Calculated properties

When interstitial Se (Se_i) in ordered ZnSe0.75S0.25 (P-43m, #215) is calculated with HSE06 hybrid DFT, the charge-state transition level (+/2+) referenced to the VBM is 0.17 eV, the charge-state transition level (+/2+) under the CBM is 2.41 eV, the charge-state transition level (0/+) referenced to the VBM is 0.52 eV and the charge-state transition level (0/+) under the CBM is 2.06 eV.
We ran r2SCAN meta-GGA on Y2AlSi2 (Immm) and found that its formation energy from the elements is -0.78 eV/atom.
When a complex of O-site N and Zr-site Y (NO–YZr) in ZrSiO4 (I41/amd, #141) is calculated with HSE06 hybrid DFT (remark: N_O–Y_Zr(+4) may not be converged; the host may rearrange around N_O–Y_Zr(+4)), the magnetic moment (q = +4) is 0 μ_B.
We ran DD-RSH-CAM on N on Se's site in Cu2CdSiSe2S2 (C2) (remark: further charges may be stable) and found that its charge-state transition level (-/0) referenced to the VBM is 1.12 eV and its charge-state transition level (-/0) under the CBM is 1.29 eV.